First-principles data

[DFT (r2SCAN)] YB in Cmcm, No. 63: ΔE_f = -0.45 eV/atom
[DFT (r2SCAN)] CsPd4As2 in R-3m: ΔE_f = -0.41 eV/atom